Simulation summary

formula  symmetry  system  method  remark  WF [eV]
MgYAu4Zn2  -  (11-20) film, about 9 Å thick  DFT (r2SCAN)  -  4.23
La2Pt6Zn  -  (0001) film, about 12 Å thick (on the ordered crystal's own axes)  DFT (r2SCAN)  doubtful  4.75
Rh7In3  C2/m  (100) surface, 13.7 Å film  DFT (PBEsol)  -  4.70
orthorhombic Ir5Pt(100)  Cmmm  3.8 Å film  hybrid DFT (HSE06)  -  5.91
La2PTe  R3m  (11-20) surface, 4.2 Å film  DFT (PBEsol)  -  3.15
LaPtAuSi2  -  (100) slab, about 11 Å thick (on the ordered crystal's own axes), with Pd for the outermost Au  HISS+SOC  -  4.02
tetragonal Y5GaAl4(110)  P4/mmm  7.5 Å film  DFT (PBEsol)  -  3.70
Cs2PdAuO4  Amm2  (010) surface, 7.8 Å film  DFT (r2SCAN)  -  3.81
tetragonal Ti2Nb2CN3(110)  P4/mmm  8.6 Å film  SOGGA  -  3.13
monoclinic Pd4AuIn(100)  C2/m  8.4 Å film  MGGAC  -  4.62
tetragonal MoNi2Si2(100)  P4/mbm  16.8 Å film  hybrid DFT (HSE06)  -  5.25
Sr2PdNiAs4  Amm2  (010) surface, 11.1 Å film  DFT (r2SCAN)  -  3.60
cubic ReAl12(001)  Im-3  7.5 Å film  DFT-LDA  doubtful  3.89
W2B3  Imm2  (100) surface, 6.1 Å film  hybrid DFT (HSE06)  -  5.13
tetragonal YB2C2(101)  I4/mcm  12.7 Å film  r²SCAN+D3(BJ)  -  3.10
orthorhombic Ru2Ni(001)  Cmcm  10.5 Å film  mBEEF  -  5.08
tetragonal Ti2CuH2(100)  I4/mmm  4.7 Å film  hybrid DFT (HSE06)  -  3.42
ZrNiBi  Cmcm  sheet, 2 layers  HSE06+D3(BJ)  -  4.26
cubic Eu2RuH6(110)  Fm-3m  10.4 Å film  DFT (PBEsol)  -  2.64
tetragonal BaCaPt(001)  P4/nmm  16.1 Å film  hybrid DFT (HSE06)  -  2.51
RhNiCu2  R-3m  (11-20) surface, 7.7 Å film  hybrid DFT (HSE06)  doubtful  4.20
BaPdSn3  -  (100) slab, about 10 Å thick, with Ni for the outermost Pd  DFT-LDA  -  3.93
LaSc2Ga4  Immm  (100) surface, 6.1 Å film  DFT (r2SCAN)  -  3.52
orthorhombic TlSbO4(100)  Cmmm  13.7 Å film  DFT (PBEsol)  -  7.20